compound	case	theory	remark	result
amorphous InGaZnO₄	Zn atom (bonded to 4 O; 2.98 Å from the defect) at an O vacancy (charge +2; the missing O was bonded to 2 Ga and 1 Zn; nearest metals Ga at 2.1 Å, Zn at 2.2 Å, Ga at 2.6 Å, Zn at 3.0 Å and In at 3.2 Å)	LAK on r2SCAN geometries	such values missed their lab check; a learned potential made the glass; the sign means little, as η is near 1	quadrupole coupling C_Q of ⁶⁷Zn 27.8 MHz
alpha-quartz silica	Fe(Si), charge +1, spin 3/2, about C2 symmetry, nucleus: Fe with 4 O at 1.69 Å, part of the defect and with the most spin	hybrid DFT (HSE06)	transition-metal guests' couplings missed their lab check; the orbital term is left out, and may be large	isotropic ⁵⁷Fe hyperfine coupling a -13.7 MHz; axial ⁵⁷Fe hyperfine coupling b (A∥ = a + 2b) -3.68 MHz